DFT results

Crystal  Symmetry  Case  Method  ⟨ε<sub>⊥</sub>⟩ [%]
trigonal Co<sub>2</sub>Al<sub>2</sub>Si  P-3m1  -2% uniaxial strain along [0001]  r²SCAN  0.396
rhombohedral Bi<sub>2</sub>S<sub>3</sub>  R-3c  +0.8% uniaxial strain along [0001]  HSE  -0.340
tetragonal RbMgH<sub>2</sub>F  P4/mmm  +0.75% uniaxial strain along [110]  r²SCAN  -0.089
Mg2Al2S2Se3  P-3m1  -3% uniaxial strain along [1-100]  HSE06+D3  0.747
tetragonal InAl<sub>2</sub>N<sub>3</sub>  I-4m2  +1.5% uniaxial strain along [110]  r²SCAN  -0.525
trigonal ZnHfN<sub>2</sub>  P3m1  +4.5% uniaxial strain along [0001]  r²SCAN  -0.719
In2Al2P3As  P-4m2  +1.5% uniaxial strain along [110]  HSE  -0.501
tetragonal YNbO<sub>4</sub>  I4<sub>1</sub>/a  -1.5% uniaxial strain along [001]  r²SCAN  0.276
β-InSe  -  +1% uniaxial strain along [1-100]  HSE06+D3  -0.321
NaLiBe2Sb2  P-3m1  +1.2% uniaxial strain along [11-20]  GGA-PBEsol  -0.276
trigonal SnBi<sub>4</sub>S<sub>7</sub>  P-3m1  +1.2% uniaxial strain along [11-20]  r2SCAN+rVV10  -0.393
tetragonal RuPd<sub>2</sub>NiGe<sub>2</sub>  P-4m2  +0.5% uniaxial strain along [001]  r²SCAN  -0.227